{"formula": "rhombohedral YSc2In2N5", "sg": "#160", "xc": "PBEsol", "theoretical E_gap [eV]": 0.66}
{"formula": "trigonal Ge2Si3C3Sn2", "sg": "#156", "xc": "LDA", "remark": "doubtful: it includes the strain energy of another functional's geometry", "enthalpy of formation [eV per atom]": 0.53}
{"formula": "orthorhombic CsCu2Br3", "sg": "#63", "xc": "SevenNet-0+D3(BJ) (machine-learned potential)", "remark": "doubtful: it relaxed to a cell whose proportions differ from the given one's by over 8%", "enthalpy of formation [eV per atom]": -0.94}
{"formula": "GaSe", "case": "2D form, +1% uniaxial strain along a shortest lattice vector", "xc": "GLLB-SC", "me* [m0]": 0.17}
{"formula": "cubic SrMgGe", "sg": "#216", "case": "on the lattice of CaMgGe", "xc": "SevenNet-l3i5 (machine-learned potential)", "bulk modulus [GPa]": 69}
{"formula": "cubic Ni3ZnSi", "sg": "#221", "xc": "SevenNet-0 (machine-learned potential)", "elastic constant C11 [GPa]": 291.8, "elastic constant C12 [GPa]": 50.00, "elastic constant C44 [GPa]": -24.74}
{"formula": "monoclinic In5GaSbPAs4", "sg": "#6", "xc": "PBEsol", "enthalpy of formation [eV per atom]": -0.17}
{"formula": "rhombohedral GeSi2C2", "sg": "#160", "case": "+1.6% biaxial strain in the (0001) plane, other dimensions held", "xc": "PBEsol", "mean nearest-neighbour distance [Å]": 1.975, "d_min(Si–first shell) [Å]": 1.888, "longest Si bond length in the first coordination shell [Å]": 2.375}
{"formula": "MgZn3O4", "sg": "P3m1", "xc": "LDA", "V/N [Å3/atom]": 11.6}
{"formula": "orthorhombic WMo3S8", "sg": "#25", "xc": "GW (G0W0@PBEsol)", "theoretical minimum direct band gap [eV]": 2.012}
{"formula": "tetragonal YScAlN3", "sg": "#107", "xc": "PBE", "V/N [Å3/atom]": 12.0}
{"formula": "CeCuZn", "sg": "Imm2", "xc": "LDA", "theoretical E_gap [eV]": 0.00}